anti-Ruddlesden–Popper Ca4As2O (I4/mmm) / HSE06 with spin-orbit coupling where it matters, at 300 K / valence-band DOS effective mass m_d* from HSE06: 0.77 mₑ
BaAs2P (C2/m) / HSE06 hybrid DFT / valence-band DOS effective mass m_d* from HSE06: 1.05 mₑ / valence band complexity factor N_v*K* from HSE06: 2.6 / smallest principal hole effective mass (HSE06): 0.27 mₑ / HSE06-calculated hole mass m_h along the highest-mass direction: 3.00 mₑ / minimum same-k energy spacing between the topmost valence band and the next near the valence band maximum in HSE06: 0.62 eV / assured HSE06 complexity factor for holes: 2.6
TlIn2GaSe4 (I222) / HSE06 with spin-orbit coupling where it matters, at 300 K / valence-band DOS effective mass m_d* from HSE06: 0.72 mₑ
BaS3 (P-421m) / HSE06 with spin-orbit coupling where it matters, at 300 K / valence-band DOS effective mass m_d* from HSE06: 1.62 mₑ
InS (indium sulfide) (Pnnm) / HSE06 with spin-orbit coupling where it matters, at 300 K / valence-band DOS effective mass m_d* from HSE06: 1.00 mₑ
InO (indium oxide) (I4/mmm) / HSE06 with spin-orbit coupling where it matters, at 300 K / valence-band DOS effective mass m_d* from HSE06: 1.51 mₑ
tetragonal TlInTe2 (I4/mcm) / HSE06 with spin-orbit coupling where it matters, at 300 K / valence-band DOS effective mass m_d* from HSE06: 0.60 mₑ
CaZnOS (P63mc) / HSE06 with spin-orbit coupling where it matters, at 300 K / valence-band DOS effective mass m_d* from HSE06: 1.12 mₑ